First-principles data

r²SCAN+rVV10 gives In2GeTe4 in I-4 an in-plane (ab) electron effective mass of 0.39 m₀ and an electron effective mass me* along the c direction of 0.86 m₀.